Computed values

monoclinic ordered Mg0.5Hg0.5S0.5Se0.25Te0.25 (space group Cm, no. 8) was studied in PBEsol+D3(BJ), where its E_mix (ref. Hg4S2SeTe and Mg4S2SeTe, both Cm) equals 7.655 meV atom⁻¹.